Computed values

Cu3Au-type Ni3Sn was studied in r2SCAN, where its states at Fermi level with spin-orbit coupling equals 0.57 per eV per atom.
Within r2SCAN, the Sr-Al-Sn compound Sr3Al2Sn3 (Cmcm) is found to have a states at Fermi level with spin-orbit coupling of 0.19 per eV per atom.
Rb3NpV2Se6 (rubidium neptunium vanadium selenide) (C2/m) was studied in r2SCAN+rVV10, where its states at Fermi level with spin-orbit coupling equals 0.57 per eV per atom.
Hf6WSb2 (hafnium tungsten antimonide) (P-62m) was studied in r2SCAN, where its states at Fermi level with spin-orbit coupling equals 0.62 per eV per atom.
Within r2SCAN, BaCu2Sb2 (barium copper antimonide) (I4/mmm) is found to have a states at Fermi level with spin-orbit coupling of 0.24 per eV per atom.
the Hf-W-Fe compound HfW3Fe8 (P3m1) was studied in r2SCAN, where its states at Fermi level with spin-orbit coupling equals 0.84 per eV per atom and its cohesive energy with spin-orbit coupling equals 5.40 eV/atom.
the Mg-Pd-Au compound Mg2Pd3Au4 (C2/m) was studied in r2SCAN, where its states at Fermi level with spin-orbit coupling equals 0.31 per eV per atom.
Within r2SCAN, Sc2Hf2Al (Cmcm) is found to have a states at Fermi level with spin-orbit coupling of 0.82 per eV per atom and a cohesive energy with spin-orbit coupling of 4.89 eV/atom.
Within r2SCAN, Ca2Pd3PtSi4 (P-4m2) is found to have a states at Fermi level with spin-orbit coupling of 0.42 per eV per atom.
Within r2SCAN, filled skutterudite LaRu4Sb12 is found to have a states at Fermi level with spin-orbit coupling of 0.51 per eV per atom.
Within r2SCAN, Fe6AlSn (P4/mmm) is found to have a states at Fermi level with spin-orbit coupling of 0.51 per eV per atom.
Within r2SCAN, TiWCo4 (F-43m) is found to have a states at Fermi level with spin-orbit coupling of 0.55 per eV per atom and a cohesive energy with spin-orbit coupling of 5.15 eV/atom.
BaPt2Ga2 (Fddd) was studied in r2SCAN, where its states at Fermi level with spin-orbit coupling equals 0.29 per eV per atom.
Ag2AuGeTe4 (I-42m) was studied in r2SCAN+rVV10, where its states at Fermi level with spin-orbit coupling equals 0.47 per eV per atom.
Within r2SCAN, SrAg3Sn (Cm) is found to have a states at Fermi level with spin-orbit coupling of 0.36 per eV per atom.
the Ta-Au-Al compound Ta2AuAl3 (P63/mmc) was studied in r2SCAN, where its states at Fermi level with spin-orbit coupling equals 0.20 per eV per atom.
Within r2SCAN, LaPtGaSi (lanthanum platinum gallium silicide) (Cmcm) is found to have a states at Fermi level with spin-orbit coupling of 0.41 per eV per atom.
LaY4Sb5 (lanthanum yttrium antimonide) (Immm) was studied in r2SCAN+rVV10, where its states at Fermi level with spin-orbit coupling equals 0.11 per eV per atom.
the Ti-Pd-Pt compound Ti5PdPt2 (P-4m2) was studied in r2SCAN, where its states at Fermi level with spin-orbit coupling equals 0.72 per eV per atom.
the Mg-Au-Bi compound MgAu4Bi5 (C2/m) was studied in r2SCAN+rVV10, where its states at Fermi level with spin-orbit coupling equals 0.25 per eV per atom.
Within r2SCAN, the Mg-Pd-Bi compound Mg2PdBi2 (Ibam) is found to have a states at Fermi level with spin-orbit coupling of 0.47 per eV per atom.
Ca2Ir4GeAs3 (P-4m2) was studied in r2SCAN, where its states at Fermi level with spin-orbit coupling equals 0.32 per eV per atom.
BiMn6O8(PO4) (F-43m) was studied in r2SCAN+U, where its states at Fermi level with spin-orbit coupling equals 0.24 per eV per atom.
Within r2SCAN, Nb5Al2Sb (niobium aluminum antimonide) (I4/mcm) is found to have a states at Fermi level with spin-orbit coupling of 0.28 per eV per atom.